Calculated properties

According to transition-state theory on HSE06-D3(BJ)//r2SCAN+rVV10, the reaction Hf(NMe2)4 → HfC8H24N4(H)* (in which the surface's O-H bond parts, with what it took from the surface in brackets; Hf(NMe2)4 = tetrakis(dimethylamido)hafnium) at a full inhibitor layer of 1-octanethiol (bound by OctSH + OH* → C8H17S* + H2O; 4.2 per nm²) on amorphous HfO2 with 6.7 OH per nm² (1.19 nm² cell, gas at 10 Pa) (remark: not checked against measurements; from a constrained structure, not a true saddle; one patch of a glass that a learned potential made; the final products' energy is unknown; with estimated vibrations) has a log10 of the net rate per site in s⁻¹ at 150 °C, ignoring competing reactions of -45.7, a log10 of the net rate per site in s⁻¹ at 250 °C, ignoring competing reactions of -38.0 and a log10 of the net rate per site in s⁻¹ at 350 °C, ignoring competing reactions of -32.7.